DFT results

Compound, Symmetry, Method, Remark, Result
HfTe4, P4/mcc, Boltzmann equation in r2SCAN, "without scattering by electrons; metallic, and in good metals electrons carry most of the heat; the lattice part leaves out scattering by electrons, so may be too high", "r²SCAN Wiedemann-Franz electronic thermal conductivity κ_el at 300 K 9.30 W/m·K; r2SCAN anisotropy ratio (max/min) of the lattice thermal conductivity κ_L at 300 K 1.63; r2SCAN phonon thermal conductivity κ_ph in the direction of poorest heat conduction at 300 K 2.46 W/m·K; average κ_L at 300 K (BTE, r2SCAN) 2.97 W/m·K"
Ge3Te4, R-3m, Boltzmann equation in r2SCAN+D4, "without scattering by electrons; metallic, and in good metals electrons carry most of the heat; the lattice part leaves out scattering by electrons, so may be too high", "r²SCAN Wiedemann-Franz electronic thermal conductivity κ_el at 300 K 10.00 W/m·K; average κ_L at 300 K (BTE, r2SCAN) 1.69 W/m·K; minimum over directions of the lattice thermal conductivity κ_l at 300 K from r2SCAN Boltzmann transport 0.49 W/m·K; r2SCAN+rVV10 anisotropy ratio (max/min) of the lattice thermal conductivity at 300 K 4.68"
CuGeAsTe, R3m, Boltzmann equation in r2SCAN+rVV10, "without scattering by electrons; metallic, and in good metals electrons carry most of the heat; the lattice part leaves out scattering by electrons, so may be too high", "r²SCAN Wiedemann-Franz electronic thermal conductivity κ_el at 300 K 15.00 W/m·K; ratio of maximum to minimum directional lattice thermal conductivity at 300 K from the Boltzmann transport equation with the r2SCAN functional 1.05; minimum over directions of the lattice thermal conductivity κ_l at 300 K from r2SCAN Boltzmann transport 12.71 W/m·K; average κ_L at 300 K (BTE, r2SCAN) 13.11 W/m·K"